Crystal & Case & Theory & Remark & Result \\
\hline
a-InZnO (In:Zn = 1:5) & Zn atom (bonded to 5 O; to 4 O without the defect; 2.73 Å from the defect) at interstitial H (charge +1; as a hydroxyl; nearest metals Zn at 2.4 Å, Zn at 2.5 Å, Zn at 2.6 Å, Zn at 2.6 Å and Zn at 2.7 Å) & r2SCAN & such values missed their lab check; a learned potential made the glass; includes a lasting rearrangement of the glass & electric quadrupole interaction constant C_Q(⁶⁷Zn) 14.0 MHz; η_Q 0.20 \\
InGaZnO4 in a low-density amorphous state at 4.75 g/cm³ & Zn atom (bonded to 4 O; 3.60 Å from the defect) at an O vacancy holding one H (charge +1; as H on metal; the missing O was bonded to 1 Ga and 3 Zn; nearest metals Ga at 1.7 Å, Zn at 2.0 Å, Zn at 2.3 Å, Zn at 2.6 Å and Ga at 3.8 Å) & HSE06 on r2SCAN geometries & such values missed their lab check; a learned potential made the glass & electric quadrupole interaction constant C_Q(⁶⁷Zn) 24.3 MHz \\
a-InZnO (In:Zn = 1:1) & Zn atom (bonded to 4 O at 1.91 to 1.97 Å), defect-free, melt-quenched sample 4 & r2SCAN & such values missed their lab check; a learned potential made the glass & electric quadrupole interaction constant C_Q(⁶⁷Zn) 23.9 MHz; η_Q 0.77 \\
a-In–Ga–Zn–O with cation ratio In:Ga:Zn = 2:1:2 & Zn atom (bonded to 4 O; 3.68 Å from the defect) at an O vacancy (charge 0; the missing O was bonded to 1 In, 1 Ga and 2 Zn; nearest metals Zn at 1.5 Å, Ga at 1.7 Å, In at 1.9 Å, Zn at 2.6 Å and Zn at 3.6 Å) & r2SCAN & such values missed their lab check; a learned potential made the glass; the sign means little, as η is near 1 & electric quadrupole interaction constant C_Q(⁶⁷Zn) 28.7 MHz; η_Q 0.99 \\
a-In–Ga–Zn–O with cation ratio In:Ga:Zn = 5:1:6 & Zn atom (bonded to 3 O and 1 H; to 4 O without the defect; 1.65 Å from the defect) at an O vacancy holding one H (charge -1; as H on metal; the missing O was bonded to 2 In and 2 Zn; nearest metals Zn at 2.0 Å, Zn at 2.1 Å, In at 2.1 Å, In at 2.3 Å and In at 3.7 Å) & LAK on r2SCAN geometries & such values missed their lab check; a learned potential made the glass; metals trap two of the electrons, and in HSE06 such forms are almost never as stable as charge +1; includes a lasting rearrangement of the glass & electric quadrupole interaction constant C_Q(⁶⁷Zn) 25.7 MHz \\
a-InZnO (In:Zn = 1:2) & Zn atom (bonded to 4 O at 1.95 to 1.98 Å), defect-free, melt-quenched sample 2 & r2SCAN & such values missed their lab check; a learned potential made the glass & electric quadrupole interaction constant C_Q(⁶⁷Zn) 30.2 MHz; η_Q 0.21 \\
amorphous In-Ga-Zn oxide (In:Ga:Zn = 1:3:2) & Zn atom (with a share of the trapped electrons; neighbours O at 1.95, 2.08 and 2.08 Å; nearest metal Ga at 2.38 Å; 2.48 Å from the defect) at interstitial H (charge -1; as a hydroxyl; nearest metals Zn at 2.4 Å, Zn at 2.5 Å, Ga at 2.5 Å, Zn at 2.8 Å and In at 3.1 Å) & r2SCAN & such values missed their lab check; a learned potential made the glass; metals trap two of the electrons, and in HSE06 such forms are almost never as stable as charge +1; includes a lasting rearrangement of the glass & electric quadrupole interaction constant C_Q(⁶⁷Zn) 35.1 MHz; η_Q 0.13 \\
a-In–Ga–Zn–O with cation ratio In:Ga:Zn = 4:2:3 & Zn atom (neighbours O at 1.87, 1.90, 1.96 and 2.28 Å; nearest metal Zn at 3.01 Å; 2.19 Å from the defect) at an O vacancy (charge +2; the missing O was bonded to 1 In, 1 Ga and 1 Zn; nearest metals Zn at 2.2 Å, In at 2.2 Å, Ga at 2.3 Å, Zn at 3.3 Å and In at 3.4 Å) & LAK on r2SCAN geometries & such values missed their lab check; a learned potential made the glass & electric quadrupole interaction constant C_Q(⁶⁷Zn) 42.9 MHz; η_Q 0.49 \\
a-InZnO (In:Zn = 1:3) & Zn atom (bonded to 4 O at 1.91 to 2.13 Å), defect-free, melt-quenched sample 3 & r2SCAN with semicore states & such values missed their lab check; a learned potential made the glass & electric quadrupole interaction constant C_Q(⁶⁷Zn) 20.2 MHz \\
a-In–Ga–Zn–O with cation ratio In:Ga:Zn = 1:3:6 & Zn atom (bonded to 4 O at 1.95 to 2.01 Å), defect-free, melt-quenched sample 2 & r2SCAN & such values missed their lab check; a learned potential made the glass & electric quadrupole interaction constant C_Q(⁶⁷Zn) 19.3 MHz; η_Q 0.84 \\
a-GaZnO (Ga:Zn = 1:5) & Zn atom (bonded to 4 O; 3.76 Å from the defect) at an O vacancy (charge +2; the missing O was bonded to 4 Zn; nearest metals Zn at 1.9 Å, Zn at 2.4 Å, Zn at 2.7 Å, Zn at 2.8 Å and Ga at 3.1 Å) & LAK on r2SCAN geometries & such values missed their lab check; a learned potential made the glass; includes a lasting rearrangement of the glass & electric quadrupole interaction constant C_Q(⁶⁷Zn) 20.6 MHz \\
a-In–Ga–Zn–O with cation ratio In:Ga:Zn = 1:1:2 & Zn atom (bonded to 4 O; 3.21 Å from the defect) at an O vacancy holding one H (charge +1; as H on metal; the missing O was bonded to 2 Ga and 1 Zn; nearest metals Ga at 1.7 Å, Ga at 1.9 Å, Zn at 2.0 Å, In at 3.2 Å and Zn at 3.4 Å) & LAK on r2SCAN geometries & such values missed their lab check; a learned potential made the glass; the sign means little, as η is near 1 & electric quadrupole interaction constant C_Q(⁶⁷Zn) -22.0 MHz \\
a-In–Ga–Zn–O with cation ratio In:Ga:Zn = 1:2:1 & Zn atom (bonded to 4 O; 3.69 Å from the defect) at an O vacancy (charge +2; the missing O was bonded to 2 Ga and 1 Zn; nearest metals Zn at 2.2 Å, Ga at 2.3 Å, Ga at 2.3 Å, Ga at 3.0 Å and Ga at 3.2 Å) & LAK on r2SCAN geometries & such values missed their lab check; a learned potential made the glass; the sign means little, as η is near 1 & electric quadrupole interaction constant C_Q(⁶⁷Zn) 23.5 MHz \\
a-In–Ga–Zn–O with cation ratio In:Ga:Zn = 1:1:4 & Zn atom (bonded to 4 O; 3.12 Å from the defect) at an O vacancy (charge 0; the missing O was bonded to 1 In, 1 Ga and 1 Zn; nearest metals In at 1.1 Å, Zn at 1.8 Å, Ga at 2.9 Å, Zn at 3.1 Å and Zn at 3.3 Å) & LAK on r2SCAN geometries & such values missed their lab check; a learned potential made the glass & electric quadrupole interaction constant C_Q(⁶⁷Zn) -12.8 MHz \\
amorphous Ga-Zn oxide (Ga:Zn = 2:1) & Zn atom (bonded to 5 O at 2.00 to 2.15 Å), defect-free, quenched sample 1 & HSE06 on r2SCAN geometries & such values missed their lab check; a learned potential made the glass & electric quadrupole interaction constant C_Q(⁶⁷Zn) 15.4 MHz \\
amorphous In-Ga-Zn oxide (In:Ga:Zn = 2:1:3) & Zn atom (bonded to 3 O; to 4 O without the defect; 1.68 Å from the defect) at an O vacancy (charge 0; the missing O was bonded to 2 In and 1 Zn; nearest metals Zn at 1.7 Å, In at 1.9 Å, In at 2.1 Å, In at 3.3 Å and Zn at 3.5 Å) & LAK on r2SCAN geometries & such values missed their lab check; a learned potential made the glass; it may ionize in a larger cell & electric quadrupole interaction constant C_Q(⁶⁷Zn) -20.9 MHz \\
a-GaZnO (Ga:Zn = 1:1) & Zn atom (bonded to 4 O; 3.86 Å from the defect) at an O vacancy (charge +2; the missing O was bonded to 1 Ga and 2 Zn; nearest metals Ga at 1.8 Å, Zn at 2.1 Å, Zn at 2.2 Å, Ga at 3.2 Å and Zn at 3.5 Å) & LAK on r2SCAN geometries & such values missed their lab check; a learned potential made the glass & electric quadrupole interaction constant C_Q(⁶⁷Zn) 28.8 MHz \\
a-In–Ga–Zn–O with cation ratio In:Ga:Zn = 2:3:1 & Zn atom (bonded to 4 O; 3.44 Å from the defect) at an O vacancy (charge +2; the missing O was bonded to 1 In and 2 Ga; nearest metals In at 2.2 Å, Ga at 2.2 Å, Ga at 2.3 Å, In at 3.4 Å and Zn at 3.4 Å) & HSE06 on r2SCAN geometries & such values missed their lab check; a learned potential made the glass & electric quadrupole interaction constant C_Q(⁶⁷Zn) 14.2 MHz \\
a-In–Ga–Zn–O with cation ratio In:Ga:Zn = 2:1:1 & Zn atom (bonded to 5 O; 3.23 Å from the defect) at interstitial H (charge -1; as a hydroxyl; nearest metals Ga at 2.4 Å, Ga at 2.7 Å, In at 2.7 Å, Ga at 2.8 Å and Ga at 3.1 Å) & HSE06 on r2SCAN geometries & such values missed their lab check; a learned potential made the glass; the structure isn't a minimum in HSE06; it may ionize in a larger cell; metals trap two of the electrons, and in HSE06 such forms are almost never as stable as charge +1 & electric quadrupole interaction constant C_Q(⁶⁷Zn) 17.7 MHz \\
a-GaZnO (Ga:Zn = 1:2) & Zn atom (bonded to 4 O; 3.89 Å from the defect) at an O vacancy (charge 0; the missing O was bonded to 2 Ga and 1 Zn; nearest metals Ga at 1.5 Å, Ga at 1.6 Å, Zn at 2.0 Å, Zn at 2.7 Å and Zn at 3.6 Å) & r2SCAN & such values missed their lab check; a learned potential made the glass & electric quadrupole interaction constant C_Q(⁶⁷Zn) 12.2 MHz; η_Q 0.84 \\
amorphous In-Ga-Zn oxide (In:Ga:Zn = 5:1:3) & Zn atom (bonded to 4 O; 3.13 Å from the defect) at interstitial H (charge +1; as a hydroxyl; nearest metals Ga at 2.4 Å, Zn at 2.5 Å, Zn at 2.6 Å, Zn at 3.1 Å and Ga at 3.2 Å) & LAK on r2SCAN geometries & such values missed their lab check; a learned potential made the glass; includes a lasting rearrangement of the glass & electric quadrupole interaction constant C_Q(⁶⁷Zn) 13.6 MHz \\